First-principles data

GGA-PBE gives Ni substituting for Co in fluorite-type CoSi2 (space group Fm-3m) (1 in 8) (remark: doubtful: it includes the strain energy of another functional's geometry) a ΔE_sub of 0.04 eV.

WC gives a (11-20) film of Al2CTe (about 7 Å thick (on the ordered crystal's own axes), with Se for the outermost Te) an EA of 4.07 eV.